[G₀W₀@r2SCAN] B8CdHg3O24Sn4 [#148]: calculated band gap by G0W0 = 4.47 eV
[G₀W₀@r2SCAN] SrPr2Al2O7 [I4/mmm], against: Si (remark: 4f levels left out): calculated band gap by G0W0 = 5.45 eV
[G₀W₀@r2SCAN] O9Rb2Si4 [#176]: calculated band gap by G0W0 = 8.35 eV
[G₀W₀@r2SCAN] AlKSeTe [#15], against: water: calculated band gap by G0W0 = 4.21 eV
[G₀W₀@r2SCAN] H6Li2N2Te [#12]: calculated band gap by G0W0 = 4.30 eV
[G₀W₀@r2SCAN] TiO3H4F2 [P-1]: calculated band gap by G0W0 = 4.93 eV
[G₀W₀@r2SCAN] F2Tl [#186]: calculated band gap by G0W0 = 3.66 eV
[G₀W₀@r2SCAN] Li2(NH3)2AsH [C2]: calculated band gap by G0W0 = 3.70 eV
[G₀W₀@r2SCAN] CaMgO12Pb2Te2 [#109]: calculated band gap by G0W0 = 2.15 eV
[G₀W₀@r2SCAN] AsHoO4 [#88] (remark: 4f levels left out): calculated band gap by G0W0 = 7.05 eV
[G₀W₀@r2SCAN] La2HfO5 [Pnma]: calculated band gap by G0W0 = 6.09 eV
[G₀W₀@r2SCAN] ordered Ba0.5Sr0.5O [#166]: calculated band gap by G0W0 = 4.61 eV